Calculated properties

Formula & Space group & System & Theory & Remark & Result & experiment \\
\hline
K3Mg2F7 & I4/mmm & - & r2SCAN, with faces that a learned potential relaxed and DFT didn't & - & E_f (5 nm NP, from slabs relaxed by MLIP, not DFT) -3.418 eV/atom & - \\
Ni3S4 & P-3m1 & - & PBE & - & mass density 4.04 g/cm^3; energy above the lowest-energy combination of other phases 81 meV atom⁻¹; cohesive energy (E_coh) 4.09 eV/atom; DOS at EF 0.73 per eV per atom & Ni3S4 (polydymite, Fd-3m): density 4.74 g/cm³ \\
AgGaP2S6 & C2, No. 5 & (001) surface plane & r2SCAN+rVV10 & - & EA (slab functional) 4.68 eV; ionization potential (same functional as the slab calculation) 5.89 eV & - \\
Pt3B & P-31m & - & r2SCAN & - & mass density 18.23 g/cm^3; cohesive energy (E_coh) 5.97 eV/atom; DOS at EF 0.343 per eV per atom & - \\
GdIr5 & P6/mmm, No. 191 & - & r2SCAN & - & enthalpy of formation -0.29 eV/atom & - \\
20-µm-thick 4H-BP layer with a doping concentration of 2 × 10¹⁵ cm⁻³ & - & - & Quantum ESPRESSO (PBE) & an upper limit & log10(J_tunnel) at VBR -20 A/cm² & - \\
defect chalcopyrite CdGa2Se4 & I-4 & (100) surface & r2SCAN+rVV10 & - & depth of the valence band maximum below the vacuum level in semilocal DFT 6.75 eV; depth of the conduction band minimum below the vacuum level in semilocal DFT 4.94 eV & - \\
Tl2AlTeI3 & P21, No. 4 & - & r2SCAN & - & cell volume per atom 41.6 A^3/atom & - \\